Calculated properties

- MgPtGa3 (100) surface (space group I4mm, #107), 5.7 Å thick film: hybrid DFT (HSE06) (remark: doubtful) density of states within about 0.2 eV of the Fermi level 0.393 states/eV per atom
- CoPdNi3 (space group R3m), (11-20) surface, 6.3 Å film: DFT (LDA) density of states within about 0.2 eV of the Fermi level 1.552 states/eV per atom, spin polarisation near the Fermi level -74.05 %, largest spin moment on one atom 1.898 μB
- YNi2SiP (space group I4mm), (100) surface, 5.8 Å film: MS-B86bl density of states within about 0.2 eV of the Fermi level 0.528 states/eV per atom
- Ta2N (space group P-31m), (10-11) surface, 6.7 Å film: DFT (r2SCAN) density of states within about 0.2 eV of the Fermi level 0.614 states/eV per atom